Calculated properties

B3LYP-D4/C-PCM with no outer waters run on [Ti(C₆H₅O₃)(OH)(H₂O)₃]2+ (solvent: water), distorted octahedral, singlet, ligand bound by 1 carbonyl O and 1 phenolic O; ligand, in any protonation state: maltolate finished: bond length from Ti to the phenolic O of the ligand = 1.876 Å, interatomic distance between Ti and the ligand's carbonyl O = 2.069 Å, d(Ti–OH) = 1.753 Å, shortest Ti–OH2 bond length = 2.070 Å, d_max(Ti–OH2) = 2.075 Å